Calculated properties

compound, symmetry, system, functional, remark, result, experimental value
tetragonal NbZn₂In, #123, -, WC, -, density of states within about 0.2 eV of the Fermi level 0.241 states/eV per atom; mean Fermi velocity 6.718 10⁵ m/s, -
beta-W, -, -, DFT-r2SCAN, -, density of states within about 0.2 eV of the Fermi level 0.330 states/eV per atom; shear modulus (Hill average) 144.6 GPa; Young's modulus (Hill average) 376.3 GPa; elastic constant C11 630.8 GPa; elastic constant C12 158.3 GPa; elastic constant C44 102.9 GPa, "W (Im-3m): shear modulus = 160 GPa (isotropic-solid value); W (bcc, Im-3m): Young's modulus = 410 GPa (293 K)"
cubic MgCoIrSn, #216, -, rSCAN, -, density of states within about 0.2 eV of the Fermi level 0.440 states/eV per atom; mean Fermi velocity 5.929 10⁵ m/s; spin polarisation near the Fermi level -1.33 %; largest spin moment on one atom 1.335 μB, -
cubic Laves phase ZrMo₂, -, -, DFT-PBEsol, -, density of states within about 0.2 eV of the Fermi level 0.556 states/eV per atom; shear modulus (Hill average) 59.91 GPa; Young's modulus (Hill average) 163.6 GPa; elastic constant C11 271.0 GPa; elastic constant C12 168.5 GPa; elastic constant C44 66.49 GPa, "shear modulus = 66.1 GPa (C15 Laves, polycrystal, sample with 5% Mo, corrected for porosity, ultrasonic pulse-echo)"
TiMoCo3Pt3, P-4m2, -, TM, -, density of states within about 0.2 eV of the Fermi level 0.738 states/eV per atom; spin polarisation near the Fermi level -31.60 %; largest spin moment on one atom 1.624 μB, -
tetragonal CoRuAl, #107, -, BEEF-vdW, -, density of states within about 0.2 eV of the Fermi level 0.672 states/eV per atom; mean Fermi velocity 3.273 10⁵ m/s; spin polarisation near the Fermi level 9.02 %; largest spin moment on one atom 1.448 μB; magnetocrystalline anisotropy (positive for an easy axis) 0.235 meV/atom; magnetocrystalline anisotropy per volume (positive for an easy axis) 2.923 MJ/m³, -
tetragonal CrAl₄, #87, -, BLYP, -, density of states within about 0.2 eV of the Fermi level 0.436 states/eV per atom; spin polarisation near the Fermi level -14.87 %; largest spin moment on one atom 0.471 μB, -
Ca3TaO6, C2/m, -, rSCAN, -, density of states within about 0.2 eV of the Fermi level 0.976 states/eV per atom, -
tetragonal TiTa₂Mo₅, #139, -0.8% axial strain in the [110] direction, DFT-r2SCAN, -, "density of states within about 0.2 eV of the Fermi level 0.763 states/eV per atom; energy relative to the unstrained cell 0.481 meV/atom; uniaxial stress, positive in tension -1.308 GPa", -
CsCl-type VRu, -, initially P4/mmm, WC, -, density of states within about 0.2 eV of the Fermi level 1.673 states/eV per atom; mean Fermi velocity 2.996 10⁵ m/s, -
tetragonal ZrCoGa₅, #123, -, rSCAN, -, density of states within about 0.2 eV of the Fermi level 0.338 states/eV per atom, -
tetragonal La₆FeCoSn₂, #107, -2% axial strain in the [100] direction, DFT-r2SCAN, -, density of states within about 0.2 eV of the Fermi level 0.586 states/eV per atom, -
monoclinic Ir₂NiCu₂Al₅, #8, "(010) biaxial strain, ε = +3%", DFT-PBEsol, -, "density of states within about 0.2 eV of the Fermi level 0.420 states/eV per atom; energy relative to the unstrained cell 20.59 meV/atom; mean in-plane stress, positive in tension 7.256 GPa", -
TaV2MoO6, R3, -1.6% biaxial strain in the (0001) plane, PBEsol+U, -, density of states within about 0.2 eV of the Fermi level 0.205 states/eV per atom; spin polarisation near the Fermi level -98.86 %; largest spin moment on one atom 1.832 μB, -
tetragonal MgPbBi₂, #123, -, DFT-HSE06, -, density of states within about 0.2 eV of the Fermi level 0.410 states/eV per atom; mean Fermi velocity 9.835 10⁵ m/s, -
hexagonal Ti₂FeN, #194, -, DFT (LDA), -, density of states within about 0.2 eV of the Fermi level 0.567 states/eV per atom; largest spin moment on one atom 0.000 μB; spin polarisation near the Fermi level 7.58 %, -
cubic Pd₂CuSn, #225, pressurized to 4 GPa, OFR2, -, density of states within about 0.2 eV of the Fermi level 0.372 states/eV per atom; mean Fermi velocity 9.387 10⁵ m/s, -
ZrSi2-type HfGe₂, -, -1.5% axial strain in the [100] direction, DFT-r2SCAN, -, "density of states within about 0.2 eV of the Fermi level 0.277 states/eV per atom; energy relative to the unstrained cell 2.111 meV/atom; uniaxial stress, positive in tension -2.598 GPa", -
tetragonal Ru₄Zn₃Sn, #139, -, DFT-HSE06, -, density of states within about 0.2 eV of the Fermi level 0.877 states/eV per atom; shear modulus (Hill average) 79.14 GPa; Young's modulus (Hill average) 210.1 GPa; elastic constant C11 345.0 GPa; elastic constant C12 92.86 GPa; elastic constant C13 165.9 GPa, -
orthorhombic ZrAuAl, #74, -, WC, "doubtful: the average over energy may be far from the value at the Fermi level itself, and can even change the other way", density of states within about 0.2 eV of the Fermi level 1.134 states/eV per atom, -
monoclinic SrNiP₆, #12, -, SOGGA, -, density of states within about 0.2 eV of the Fermi level 0.109 states/eV per atom, -
rhombohedral Ca₂Pd₃Ga, #166, -, r²SCAN+rVV10, -, density of states within about 0.2 eV of the Fermi level 0.393 states/eV per atom, -
triclinic Ca₂IrBiO₆, #2, lattice parameters set to Sr₂IrBiO₆ values, DFT-r2SCAN, doubtful, density of states within about 0.2 eV of the Fermi level 0.382 states/eV per atom; spin polarisation near the Fermi level -97.51 %; largest spin moment on one atom 0.964 μB, -
hexagonal Hf₄PbC₂As, #187, -, DFT (LDA), -, density of states within about 0.2 eV of the Fermi level 0.278 states/eV per atom, -
MnPd2Co, I4/mmm, -, HSE12, -, density of states within about 0.2 eV of the Fermi level 0.297 states/eV per atom; spin polarisation near the Fermi level -38.69 %; largest spin moment on one atom 4.312 μB, -
tetragonal MgAg₂Cd, #123, -, HISS, -, density of states within about 0.2 eV of the Fermi level 0.254 states/eV per atom, -
cubic Ba₂MnNbO₆, #225, -, DFT-PBEsol, not the ground state, density of states within about 0.2 eV of the Fermi level 0.230 states/eV per atom; spin polarisation near the Fermi level 57.69 %; largest spin moment on one atom 3.519 μB, -
monoclinic HfTiVSe₆, #8, "+3% [010] uniaxial strain, lateral dimensions fixed", rev-vdW-DF2, -, "density of states within about 0.2 eV of the Fermi level 0.582 states/eV per atom; spin polarisation near the Fermi level 74.83 %; largest spin moment on one atom 1.181 μB; energy relative to the unstrained cell 6.244 meV/atom; uniaxial stress, positive in tension 2.927 GPa", -
Nb₂AlC MAX phase, -, +2.4% [11̄00]/[112̄0] shear strain, DFT (LDA), -, density of states within about 0.2 eV of the Fermi level 0.403 states/eV per atom, -
Rh2Co3, I4/mmm, -, PBEsol+SOC, -, "density of states within about 0.2 eV of the Fermi level 1.345 states/eV per atom; largest spin moment on one atom 1.655 μB; largest orbital moment on one atom, in size 0.068 μB", -
tetragonal LaAu₂Li₂, #139, "(001) biaxial strain, ε = +0.8%", WC, -, density of states within about 0.2 eV of the Fermi level 0.486 states/eV per atom, -
Rh4LiGaGe2, P4/mmm, -, DFT-HSE06, -, density of states within about 0.2 eV of the Fermi level 0.265 states/eV per atom, -